Simulation summary

Crystal, Space group, Method, Average volume per atom [Å³ per atom]
Ba2ZnO2Br2, C2/m, DFT (PBEsol), 24.1
Ti-Ru-Zn compound Ti3RuZn4, P4/mmm, r2SCAN+D3(BJ)-ATM, 14.8